Calculated properties

crystal  symmetry  case  observed  functional  remark  bulk modulus [GPa]
Sc2GeSe4  Fd-3m  -  -  r2SCAN  -  56
La2Ni3MnGe4  P-4m2, no. 115  -  -  r2SCAN  -  108
W2VO6  P4_2/mnm, no. 136  -  -  HSE06  -  283
Cu3S2Se  R3m, no. 160  -  -  HSE06  -  78
LaPd  Pnma, no. 62  at the lattice parameters of PuPd  -  PBEsol  -  119
Ag7Al  Pmmm, no. 47  -  -  PET-OMAD-S (machine-learned potential)  -  112
Fe4IrMnSi2  P-4m2  -  -  PET-OMat-S (machine-learned potential)  -  195
Hf4GaS8  F-43m  -  -  HSE06  -  39
AtIBr2  Cmc2_1, no. 36  -  -  PET-MAD-S 1.6+D3(BJ) (machine-learned potential)  doubtful: it relaxed to a cell whose proportions differ from the given one's by over 8%  7
TiCuPtAl  F-43m  -  -  SevenNet-0 (machine-learned potential)  doubtful: it relaxed to a cell whose proportions differ from the given one's by over 8%  170
MgSn5O6  P4mm, no. 99  -  -  MACE-MPA-0+D3(BJ) (machine-learned potential)  -  51
BaSrZnLaTe4  P2/m, no. 10  -  -  HSE06  -  29
Sr2CdO2I2  C2/m, no. 12  -  -  rVV10  -  38
rock-salt NbC  Fm-3m  -  bulk modulus 307 GPa (initial value from lattice parameter compression, shock-based marker pressure scale, high-pressure X-ray diffraction)  LDA  -  333
BaNiGe2  Cmcm, no. 63  -  -  SevenNet-l3i5 (machine-learned potential)  -  57
IrRu4Ni3  P2/m, no. 10  -  -  HSE06  -  303
ordered Ni3Sn0.25Si0.75  P4/mmm, no. 123  -  -  SevenNet-0 (machine-learned potential)  -  190
Zr2HfCu3  P4/mmm, no. 123  -  -  PET-OMat-S (machine-learned potential)  -  116
Cd4Ag4Bi3Sb  I4mm  on the lattice of Mg4Ag4Bi3Sb  -  PBEsol  -  72
Cd2Pb8Se3STe6  Pm, no. 6  -  -  PET-OMAD-S (machine-learned potential)  -  27
Nb3WAl2B2  P3m1  -  -  PBEsol  -  173
CoNi5  C2/m, no. 12  -  -  MEAM (force field)  -  195
Cu5Pd  P4/mmm, no. 123  -  -  r2SCAN  -  166
In2Ga2Al3As7  R3m, no. 160  -  -  PET-OMat-S (machine-learned potential)  -  58